1. monoclinic hafnium oxide, Nb_Hf–Sn_Hf center, global-minimum configuration found for each charge state: HSE06 (remark: not checked against measurements) change in defect formation energy at -1.5% volumetric strain under hydrostatic deformation, charge state +1, Fermi level at the VBM -65 meV, change in defect formation energy at +1.5% volumetric strain under hydrostatic deformation, charge state +1, Fermi level at the VBM 42 meV, strain-induced shift in formation energy under -2% in-plane biaxial strain on (001), q = +1, E_F = E_VBM -371 meV, strain-induced shift in formation energy under +2% in-plane biaxial strain on (001), q = +1, E_F = E_VBM 240 meV, formation energy relative to the unstrained crystal at -1% strain under [100] uniaxial stress, charge +1, Fermi energy at the valence band edge -63 meV, formation energy relative to the unstrained crystal at +1% strain under [100] uniaxial stress, charge +1, Fermi energy at the valence band edge 62 meV